ordered Ag3In0.5Al0.5 (No. 123), neutral Ag monovacancy (next to 8 Ag and 4 Al), 32-atom cell; r2SCAN+rVV10+SOC; D(E) averaged from about 0.4 eV below to about 0.4 eV above EF: 0.307 states/eV per atom